Computed values

one Sc atom on free-standing monolayer 1T-PtSe2 with one Se vacancy in the upper face, where it lands from below
functional: r2SCAN+rVV10
Bader charge on the Sc atom: 1.69 e
Hirshfeld atomic spin moment, Sc: 0.07 Bohr magnetons
net spin magnetization: 1 Bohr magnetons
shortest Sc-Se distance: 2.49 Å
shortest Sc-Pt distance: 2.57 Å

IrAl (Pm-3m, cubic), Sc substituting for Al at the (110) antiphase boundary, R = 1/2[1-11], after in-plane sliding away from the ideal structure
functional: r2SCAN
scandium Bader net charge at the nearest site to the fault plane: 1.59 e
d<sub>NN</sub>(Sc), site closest to fault plane: 2.62 Å
Bader charge of Sc far from the fault: 1.59 e
Sc nearest-neighbour distance far from the fault plane: 2.649 Å
relaxation volume far from the fault: 5.7 Å3

NiAl (Pm-3m, cubic), Sc substituting for Al at the (112) antiphase boundary, R = 1/2[11-1]
functional: r2SCAN
scandium Bader net charge at the nearest site to the fault plane: 1.44 e
d<sub>NN</sub>(Sc), site closest to fault plane: 2.524 Å
Bader charge of Sc far from the fault: 1.48 e
Sc nearest-neighbour distance far from the fault plane: 2.542 Å
relaxation volume far from the fault: 7.4 Å3

Ru (P63/mmc), Sc on Ru's site at the top of the slip by 1/3[1-100] on (0001)
functional: r2SCAN
scandium Bader net charge at the nearest site to the fault plane: 1.52 e
d<sub>NN</sub>(Sc), site closest to fault plane: 2.671 Å
Bader charge of Sc far from the fault: 1.49 e
Sc nearest-neighbour distance far from the fault plane: 2.704 Å
relaxation volume far from the fault: 4.8 Å3

Cu (Fm-3m, cubic), Sc substituting for Cu at an intrinsic stacking fault (ISF) on (111)
functional: r2SCAN
scandium Bader net charge at the nearest site to the fault plane: 1.52 e
d<sub>NN</sub>(Sc), site closest to fault plane: 2.604 Å
Bader charge of Sc far from the fault: 1.51 e
Sc nearest-neighbour distance far from the fault plane: 2.602 Å
relaxation volume far from the fault: 9.4 Å3

1H-MoSe<sub>2</sub> monolayer, free-standing, with one top-side Se point vacancy and one Sc atom, binding site reached from above the sheet
functional: r2SCAN+rVV10
Bader charge on the Sc atom: 1.41 e
Hirshfeld atomic spin moment, Sc: 0.25 Bohr magnetons
net spin magnetization: 1 Bohr magnetons
shortest Sc-Mo distance: 2.72 Å
shortest Sc-Se distance: 2.89 Å

cubic Sc2O3 (Ia-3), F on O's site, charge -1, atom: Sc with 5 O at 2.04 to 2.26 Å and 1 F at 2.60 Å, 2.6 Å from the defect
functional: r2SCAN
ground-state Bader charge of Sc: 1.54 e
defect-induced change in the Bader charge on scandium: -0.53 e

ZnO (P6<sub>3</sub>mc, hexagonal), Sc_Zn at the (0001) I1 stacking fault, q = +1
functional: r2SCAN
scandium Bader net charge at the nearest site to the fault plane: 2.02 e
d<sub>NN</sub>(Sc), site closest to fault plane: 1.987 Å
Bader charge of Sc far from the fault: 2.03 e
Sc nearest-neighbour distance far from the fault plane: 1.988 Å

one Sc atom on free-standing monolayer 1H-TaS2 with one Ta vacancy, where it lands
functional: rev-vdW-DF2
Bader charge on the Sc atom: 1.67 e
Hirshfeld atomic spin moment, Sc: 0.00 Bohr magnetons
net spin magnetization: 0 Bohr magnetons
shortest Sc-S distance: 2.55 Å
shortest Sc-Ta distance: 3.38 Å

1H-NbS<sub>2</sub> monolayer, free-standing, with one top-side S point vacancy and one Sc atom, adsorption site on approach from below
functional: rev-vdW-DF2
Bader charge on the Sc atom: 1.57 e
Hirshfeld atomic spin moment, Sc: 0.00 Bohr magnetons
net spin magnetization: 0 Bohr magnetons
shortest Sc-S distance: 2.33 Å
shortest Sc-Nb distance: 3.27 Å

one Sc atom on free-standing graphene with a single C vacancy whose 3 rim atoms are replaced by N, where it lands
functional: r2SCAN+rVV10
remark: an electronic state is unsure
Bader charge on the Sc atom: 1.76 e
Hirshfeld atomic spin moment, Sc: 0.54 Bohr magnetons
net spin magnetization: 0.92 Bohr magnetons
shortest Sc-N distance: 2.00 Å

AlN (P63mc), Sc on Al's site at the prismatic stacking fault on (11-20), with a shift of 1/2[1-101], charge 0
functional: r2SCAN
scandium Bader net charge at the nearest site to the fault plane: 1.89 e
d<sub>NN</sub>(Sc), site closest to fault plane: 2.034 Å
Bader charge of Sc far from the fault: 1.88 e
Sc nearest-neighbour distance far from the fault plane: 2.039 Å
relaxation volume far from the fault: 7.2 Å3